We ran DFT (r2SCAN) on Sr₂Zr₂V₂O₁₁ (R32) and found that its bulk elastic modulus is 88 GPa. We ran DFT (r2SCAN) on Ga₁₂Al₁₁ReN₂₄ (R3) and found that its shear modulus is 112 GPa and its Young's modulus is 284 GPa. We ran hybrid DFT (HSE06) on CuZn₄AlS₆ (P2₁) and found that its theoretical smallest direct gap is 3.08 eV, its volumetric mass density is 3.85 g/cm3 and its decomposition energy ΔEd (compound minus competing phases) is 5 meV/atom. When LiAg₃Ti₂O₆ (C2/m) is calculated with vdW-DF-cx, the volumetric mass density is 6.00 g/cm3 and the decomposition energy ΔEd (compound minus competing phases) is -34 meV/atom. When Pb2TiO4 (P42/mbc) is calculated with DFT (r2SCAN), the average surface energy γ_avg of the Wulff particle is 0.44 J m⁻², the relative area of the most exposed facet family in the Wulff construction is 34 %, the equilibrium crystal shape (ECS) flatness is 1, the degree of elongation of the equilibrium particle shape is 1.51, the Wadell sphericity of the Wulff polyhedron is 0.92 and the formation energy ΔEf for a 5 nm crystallite is -2.095 eV per atom. When K₇Sc₁₅S₁₈ (R3̄) is calculated with r²SCAN+rVV10, the volumetric mass density is 2.49 g/cm3, the decomposition energy ΔEd (compound minus competing phases) is 59 meV/atom, the E_coh per atom is 4.98 eV per atom and the DOS at the Fermi level is 0.47 per eV per atom. When Sm₂MnAlO₆ (P2₁/c) is calculated with r²SCAN+U, the heat of formation is -3.33 eV per atom. We ran hybrid DFT (HSE06) on Si4O5(BO3)2 (P1) and found that its theoretical Eg is 7.77 eV. We ran r²SCAN+rVV10 on Lu2CdSe4 (Fd-3m) and found that its atomic volume is 27.2 A^3/atom. When Ni₃AuN(3 1 0) (Pm3̄m) is calculated with DFT (PBEsol), the work function Φ is 4.97 eV. We ran r²SCAN+rVV10 on Rb₂BaCr₂O₈ (R3̄m) and found that its volumetric mass density is 4.27 g/cm3, its decomposition energy ΔEd (compound minus competing phases) is -17 meV/atom and its E_coh per atom is 5.04 eV per atom. We ran r²SCAN+rVV10 on Mg₂SeS(101̄4) (R3̄m) and found that its ionization potential (IP) is 5.33 eV. When LaAlO₃(0 0 1) (Imma) is calculated with DFT (r2SCAN), the specific surface energy is 1.67 J m⁻². When Cs₆BaBi₄Zr₄O₁₈ (P2/m) is calculated with DFT (r2SCAN), the bulk elastic modulus is 44 GPa. When Ta₇SnO (I4̄m2) is calculated with DFT (r2SCAN), the magnetization M is 0.00 μB per atom. When Sc3Zr3Ni2 (Cm) is calculated with DFT (r2SCAN), the volumetric mass density is 5.41 g/cm3, the E_coh per atom is 5.03 eV per atom and the DOS at the Fermi level is 1.081 per eV per atom.